First-principles data

Crystal & Symmetry & Method & Enthalpy of formation [eV atom⁻¹] \\
\hline
LaNd$_{63}$ & Fm$\bar{3}$m & DFT (r2SCAN) & 0.01 \\
KBaAg$_2$Po$_4$ & I4mm & DFT (r2SCAN) & -0.74 \\